{"formula": "body-centered cubic elemental potassium", "measured": "longitudinal speed of sound = 2600 m/s (bcc, 293 K), transverse speed of sound = 1230 m/s (bcc), Debye temperature = 91 K (calorimetric, limit T to 0 K)", "xc": "AM05", "longitudinal speed of sound [km/s]": 2.42, "transverse speed of sound [km/s]": 1.21, "Debye temperature [K]": 89.4}
{"formula": "Ir1 O7 Pr3", "sg": "Cmcm", "xc": "r2SCAN", "field gradient Vzz (Ir) [×10²¹ V/m²]": -31.0, "field gradient's asymmetry (Ir)": 0.91, "quadrupole coupling size (Ir) [MHz]": 611, "highest NQR line (Ir) [MHz]": 345}
{"formula": "Bi1 Er3 Na4 S8", "sg": "R-3m", "xc": "HSE06", "remark": "4f levels left out", "calculated band gap with spin-orbit coupling [eV]": 2.93}
{"formula": "Ca2 O6 Ta1 V1", "sg": "P-1", "xc": "r²SCAN + SOC", "orbital moments (spins along [1 −0.85 −0.13], V) [μB]": -0.053, "orbital moments (spins along [0.71 1 −0.19], V) [μB]": -0.049}
{"formula": "K2SeBr6", "sg": "P4/mnc", "case": "O on Br's site, site 4e at 0 0 0.24", "xc": "DD-RSH-CAM", "transition level above valence band (+1/-1) [eV]": 1.25, "transition level below conduction band (+1/-1) [eV]": 1.96}
{"formula": "Pt1 Rh2 V3", "sg": "Imma", "xc": "r2SCAN", "field gradient Vzz (Pt) [×10²¹ V/m²]": 2.65, "field gradient's asymmetry (Pt)": 0.58}
{"formula": "ordered Mg0.5Zn0.5Au", "sg": "P6_3/mmc", "xc": "r2SCAN", "quadrupole coupling size (Au) [MHz]": 160, "highest NQR line (Au) [MHz]": 80.0}
{"formula": "Ir3 Mn2 Rh3", "sg": "Pmmm", "xc": "r²SCAN + SOC", "orbital moments (spins along c, Mn) [μB]": 0.041}
{"formula": "Y4AuZn2Al", "sg": "R-3m", "xc": "r2SCAN", "field gradient Vzz (Au) [×10²¹ V/m²]": 7.96, "field gradient's asymmetry (Au)": 0.00, "quadrupole coupling size (Au) [MHz]": 105, "highest NQR line (Au) [MHz]": 52.6}
{"formula": "O3-type sodium titanium disulfide", "xc": "r²SCAN + SOC", "orbital moments (spins along c, Ti) [μB]": -0.015}
{"formula": "Cs1 O8 P2 Sb1", "sg": "P-3", "case": "Ge substituting for Sb (Ge_Sb), defect formation energy minimized over growth conditions", "xc": "r²SCAN with HSE06 band edges", "remark": "further charges may be stable", "formation energy with Fermi level in mid gap [eV]": 0.40}
{"formula": "Cu1 Fe2 Rh3", "sg": "P-3m1", "xc": "r²SCAN + SOC", "magnetic anisotropy constant [MJ/m³]": -0.072, "magnetic anisotropy energy [meV per magnetic atom]": -0.018}
{"formula": "As2 K2 Pt1", "sg": "Cmcm", "xc": "r²SCAN + SOC", "remark": "The undoped crystal's own electrons and holes change the coefficient by 10 μV/K or more up to 10¹⁸ per cm³ at 300 K, up to 10²⁰ at 600 K and up to 10²⁰ at 900 K, and the second set's often at heavier doping and lower temperature too. Those values, of which some even have their sign reversed, hang on the gap, and on giving electrons and holes the same relaxation time. r2SCAN usually makes a gap too narrow", "undoped Seebeck coefficient (a, 300 K) [μV/K]": -774, "undoped Seebeck coefficient (b, 300 K) [μV/K]": -10}
{"formula": "La8 Pt1 Zn2", "sg": "C2/m", "xc": "r2SCAN", "field gradient Vzz (Pt) [×10²¹ V/m²]": -4.91, "field gradient's asymmetry (Pt)": 0.93}
{"formula": "rhombohedral CaPdF6 (01-12) deposited on trigonal GeO2 (10-10)", "xc": "r²SCAN+rVV10 with HSE06 band edges", "valence offset (film less substrate) [eV]": -0.70, "conduction offset (film less substrate) [eV]": -1.70}
{"formula": "Ga4 Ir2 Mg1 Ru1", "sg": "R-3m", "case": "193Ir Mössbauer effect", "xc": "r2SCAN", "quadrupole splitting (Ir) [mm/s]": -0.27, "field gradient Vzz (Ir) [×10²¹ V/m²]": -1.74, "field gradient's asymmetry (Ir)": 0.00}